Ga₄N₃Cl₃, 2D sheet, uniaxial strain εxx = +2%, x ∥ shortest lattice vector | PBE+D3(BJ) (remark: doubtful) | E_vac − E_VBM: 6.6 eV
ScMgSe₂I (No. 119), pressure: 1.5 GPa | GGA-PBEsol | frequency of the lowest Γ-point optical mode (negative values denote imaginary frequencies): 29.05 1/cm
ZnMg₂O₃ (No. 139), under uniaxial strain of +1.6% in the [100] direction, other dimensions fixed | PBE0@PBE | calculated minimum direct energy gap: 5.580 eV
π-gadolinium borate (No. 15) | PBE+U | formation energy per atom: -3.5 eV/atom
MoCaS₂Cl (No. 119), [100] axis strained uniaxially by +1.5% | PET-OMAD-S (machine-learned potential) | mean atomic volume: 24 A^3/atom
calcite-type vanadium borate (No. 167), ferromagnetic configuration | vdW-DF-C09 | density of states N(E) averaged over approximately EF ± 0.2 eV: 0.403 states/eV per atom | electron spin polarization in an energy window around EF: 100 % | maximum local spin moment: 1.893 μ_B
ZrHf₂GeO₈ (No. 38) | GGA-PBEsol | mean atomic volume: 11 A^3/atom
CoFeC₂O₆ (No. 148), biaxially strained by -0.8% in the (0001) plane | SevenNet-l3i5 (machine-learned potential) | mean atomic volume: 10 A^3/atom
Cs2CuAlI6 (Fm-3m) | GGA-PBE | ρ_calc: 4.856 g cm⁻³ | avg. NN distance rNN: 3.096 angstrom | lattice constant a: 11.52 angstrom | mean bond length between the I site and its 2 nearest neighbours: 2.880 angstrom
ordered Ga₀.₅Al₀.₅Bi (No. 156), [0001] axis strained uniaxially by -3% | PET-OMat-S (machine-learned potential) | mean atomic volume: 33 A^3/atom
rubidium lead triiodide (No. 221), pressure: 2 GPa | LDA | calculated electronic band gap: 0.6 eV
NiLa₄OS₆ (No. 186) | GGA-PBE | calculated electronic band gap: 0.7 eV